First-principles data

SiH4/Mo(110) / detailed balance with unit sticking on optB88-vdW//rev-vdW-DF2 (remark: the same calculation in rev-vdW-DF2 missed its lab check on binding energies; some starts fell apart, so it may be short-lived) / base-10 logarithm of the desorption rate constant in s⁻¹ at 200 °C: -8.3 / base-10 logarithm of the desorption rate constant in s⁻¹ at 300 °C: -4.1 / base-10 logarithm of the desorption rate constant in s⁻¹ at 400 °C: -1.2